Computed values

With PBEsol, we obtain for TaNd3O7 (C222_1) a density of 7.58 g cm⁻³.

Calculations on SnLaCsSe4 (P2_1) with r2SCAN+rVV10 yield a density of 4.94 g cm⁻³, a decomposition energy (negative if stable) of -2 meV/atom and a cohesion energy of 4.18 eV atom⁻¹.